Compound, Space group, Case, Method, Result
tetragonal Cd2SeTe, "P-4m2, No. 115", -, DFT (PBEsol), crystallographic density Dx 5.749 g/cm3; mean nearest-neighbour distance 2.695 angstrom; lattice parameter a 4.456 angstrom; cell length c 6.275 angstrom; avg. NN distance at the Cd site (4 neighbors) 2.726 angstrom
tetragonal Ca2Au5Al2, "P4/mmm, No. 123", +0.5% (100) biaxial strain, BLYP, cell volume per atom 22.4 Å³/atom
Nb5MnAu4, P4/mmm, -, PET-OMat-S (machine-learned potential), lowest zone-center optical phonon frequency (negative if imaginary) 33.75 cm-1
rhombohedral CoNi2Ge4, "R-3m, No. 166", -, r2SCAN meta-GGA, average DOS within approximately ±0.2 eV of the Fermi level 0.400 states/eV per atom